Calculated properties

Measurements on bulk HgSe (F-43m) find a band gap of 0.0 eV (zero-gap material). HSE06+D3 predicts that a sheet of HgSe (space group Pnma) (2 layers) has a calculated minimum direct band gap of 1.372 eV and a directionally averaged hole effective mass (harmonic mean) of 0.240 m₀.
r2SCAN gives Bi substituting for Si (Bi$_{\mathrm{Si}}$) (site 1 of 2) in Ge$_{3}$Si$_{2}$ (space group I$\bar{4}$m2) (substitution level 1/20) an energy of substitution of 1.6 eV.
r2SCAN+D4 predicts that the (010) surface of Cs2TeO2F4 (space group C2/m) (12.5 Å film) has a calculated minimum direct band gap of 3.910 eV.
r2SCAN gives Sc2PdCu (space group P4/mmm) a DOS within ~0.2 eV of E$_{F}$ of 0.646 states/eV per atom and a Fermi velocity averaged over the Fermi surface of 5.412 10⁵ m/s.
SevenNet-0 (machine-learned potential) predicts that AgCuZn$_{2}$ (space group Imma) has a volume per atom of 15 Å³/atom.
PBEsol gives Zn$_{8}$Ag$_{2}$Ir (space group Immm) a volume per atom of 15 Å³/atom.
r2SCAN+D3(BJ) predicts that a neutral Se-on-Ag antisite defect (Se$_{\mathrm{Ag}}$) in Ga$_{2}$AgLiSe$_{4}$ (space group I$\bar{4}$) (32-atom simulation cell, with respect to the elemental phases) (remark: doubtful: it includes the strain energy of another functional's geometry) has a defect formation energy of 1.9 eV.
r2SCAN predicts that Lu5Si3O (space group Fmmm) has a unit-cell parameter a of 10.61 angstrom, a cell length b of 10.61 angstrom and a lattice parameter c of 13.01 angstrom.
HISS predicts that the NiPt$_{4}$Co$_{3}$(100) surface (space group I4/mmm) (5.7 Å thick layer) has a workfunction of 4.9 eV.
r2SCAN predicts that the Ni$_{6}$Fe$_{5}$Mn(100) surface (space group C2/m) (6.1 Å thick layer) has a γ$_{surf}$ of 2.3 J/m2.
PBEsol gives Ag$_{2}$TeS$_{2}$Se (space group Cmc2$_{1}$) a lowest optical-branch frequency at the BZ center (negative for an imaginary mode) of 30.33 cm-1.
HSE06+D3 predicts that HfSSe (space group Cm) has a calculated minimum direct band gap of 1.564 eV.